Simulation summary

At the r2SCAN level, MnRh2Al3 in P4/mmm (+2% biaxial strain in the (110) plane) shows a strain perpendicular to the (110) plane of -1.243 %.
According to HSE06, KAgC2 in P4/mmm (-0.75% biaxial strain in the (110) plane) has a strain perpendicular to the (110) plane of 0.208 %.
At the r2SCAN level, Mg2LaZn2 in I4/mmm (-3% biaxial strain in the (110) plane) shows a strain perpendicular to the (110) plane of 2.476 %.
According to HSE06, AgBiOSe in P4/nmm (-1.5% biaxial strain in the (110) plane) has a strain perpendicular to the (110) plane of 1.010 %.
According to r2SCAN, ordered AlP0.5Sb0.5 in P-4m2 (+1% biaxial strain in the (110) plane) has a strain perpendicular to the (110) plane of -0.958 %.
At the r2SCAN level, Pb2CdSnTe4 in P4mm (-2.4% biaxial strain in the (110) plane) shows a strain perpendicular to the (110) plane of 0.515 %.
At the r2SCAN level, Mg3Pt2Au in P4/mmm (-1.5% biaxial strain in the (110) plane) shows a strain perpendicular to the (110) plane of 1.346 %.
At the r2SCAN level, TiGeO4 in I-4m2 (-3.6% biaxial strain in the (110) plane) shows a strain perpendicular to the (110) plane of 3.781 %.
According to r2SCAN, chalcopyrite CuGaSe2 (+1.5% biaxial strain in the (110) plane) has a strain perpendicular to the (110) plane of -1.044 %.
At the r2SCAN level, Y2CuZnAs2O2 in P-4m2 (+2.4% biaxial strain in the (110) plane) shows a strain perpendicular to the (110) plane of -1.499 %.
According to r2SCAN, ordered TaSi1.5Ge0.5C2 in I-4m2 (-4.5% biaxial strain in the (110) plane) has a strain perpendicular to the (110) plane of 5.717 %.
According to r2SCAN, ZnO in I4cm (-1.5% biaxial strain in the (110) plane) has a strain perpendicular to the (110) plane of 1.252 %.
According to HSE06, ZnAl2Se4 in I-42m (-2% biaxial strain in the (110) plane) has a strain perpendicular to the (110) plane of 0.788 %.
According to r2SCAN, D022 VAl3 (+0.5% biaxial strain in the (110) plane) has a strain perpendicular to the (110) plane of -0.116 %.
According to r2SCAN, ZrNi2Si2 in I4/mmm (-1.5% biaxial strain in the (110) plane) has a strain perpendicular to the (110) plane of 1.427 %.
At the r2SCAN level, GeSe2 in I-42d (-3% biaxial strain in the (110) plane) shows a strain perpendicular to the (110) plane of 3.253 %.
According to r2SCAN, tetragonal SrHfO3 (+1.5% biaxial strain in the (110) plane) has a strain perpendicular to the (110) plane of -0.735 %.
At the r2SCAN level, BaCaMg in I4mm (+1% biaxial strain in the (110) plane) shows a strain perpendicular to the (110) plane of -0.390 %.
According to HSE06, GeCu2O4 in Fddd (+2% biaxial strain in the (110) plane) has a strain perpendicular to the (110) plane of -1.494 %.
At the r2SCAN level, PdNi2Ga in P4/mmm (+0.8% biaxial strain in the (110) plane) shows a strain perpendicular to the (110) plane of -0.605 %.
At the r2SCAN level, white tin (Sn) (+2% biaxial strain in the (110) plane) shows a strain perpendicular to the (110) plane of -1.165 %.
At the r2SCAN level, Ge2Si in I41/amd (+2% biaxial strain in the (110) plane) shows a strain perpendicular to the (110) plane of -1.417 %.
According to r2SCAN, MgAg2Cu in I4/mmm (-1.2% biaxial strain in the (110) plane) has a strain perpendicular to the (110) plane of 1.267 %.
According to r2SCAN, NbSiAs in P4/nmm (-1% biaxial strain in the (110) plane) has a strain perpendicular to the (110) plane of 0.386 %.
According to r2SCAN, Y4FeRuNi2 in I4/mmm (-2.25% biaxial strain in the (110) plane) has a strain perpendicular to the (110) plane of 1.413 %.
At the r2SCAN level, chalcopyrite BeSiN2 in I-42d (+1% biaxial strain in the (110) plane) shows a strain perpendicular to the (110) plane of -0.351 %.
According to r2SCAN, SrAl2S4 in I422 (-1.6% biaxial strain in the (110) plane) has a strain perpendicular to the (110) plane of 1.141 %.
At the r2SCAN level, K2MgGeSe4 in I-42m (+1.2% biaxial strain in the (110) plane) shows a strain perpendicular to the (110) plane of -0.804 %.
At the HSE06 level, Al2GeS in I-42d (-1.5% biaxial strain in the (110) plane) shows a strain perpendicular to the (110) plane of 0.920 %.
At the r2SCAN level, BaIn2Ga2 in I4/mmm (+1.2% biaxial strain in the (110) plane) shows a strain perpendicular to the (110) plane of -0.717 %.
According to r2SCAN, Y2CoPtB in P4/mmm (+3% biaxial strain in the (110) plane) has a strain perpendicular to the (110) plane of -2.616 %.
At the r2SCAN level, Ruddlesden–Popper Sr4Ti3O10 (+0.8% biaxial strain in the (110) plane) shows a strain perpendicular to the (110) plane of -0.478 %.